Calculated properties

## CsBe₄As₃ (P4/mmm)
r²SCAN+rVV10 results
volume: 18.6 Å³ per atom

## Pb₃Ir₂Te₃ (R-3)
r²SCAN+rVV10 results
density: 10.59 g/cm³
energy above competing phases: 80 meV/atom
cohesive energy: 4.25 eV/atom

## Sr₁₀CoFe₄Mo₅O₃₀ (P-1)
r²SCAN+U results
formation energy: -2.54 eV per atom

## BaLaAg₁₀ (Pmmm)
r2SCAN results
formation energy: -0.16 eV per atom

## AcIrSe₃ (Pnma)
r²SCAN+rVV10 results
formation energy: -1.35 eV per atom

## Mg₂Zr (P-3m1), interstitial H (Hᵢ)
r2SCAN results
remark: in a cell of 18 atoms
binding energy of one added H atom: 0.66 eV
volume that one added H atom takes up: 2.6 Å³

## IrTe (P63/mmc)
r2SCAN results
density: 13.10 g/cm³
cohesive energy: 4.62 eV/atom
states at Fermi level: 0.478 per eV per atom

## Ca₃Rh₄Ge₁₃ (Pm-3n)
r2SCAN results
bulk modulus: 97 GPa

## 2H-AuAlO₂
r2SCAN results
magnetic moment: 0.00 μB per atom

## Sr₅Nb₄O₁₅ (P-3c1)
r2SCAN results
elongation of the equilibrium shape: 1
flatness of the equilibrium shape: 1.33
share of the equilibrium shape on its main form of face: 33 %
mean surface energy of the equilibrium shape: 1.00 J/m²
formation energy of a 5 nm particle: -3.108 eV per atom

## YMgAlSiO6 (Ibca)
r2SCAN results
volume: 10.5 Å³ per atom

## cubic hafnium pyrovanadate(100) surface (Pa-3), on: cation
r2SCAN results
adsorption energy of H2O on a metal or metalloid ion: -1.08 eV
adsorption energy of NH3 on a metal or metalloid ion: -1.42 eV
adsorption energy of H2O on a metal or metalloid ion less that of NH3: 0.33 eV